Within MS1, tetragonal NbSbO5 (space group No. 129) is found to have an E_f of -2.0 eV/atom.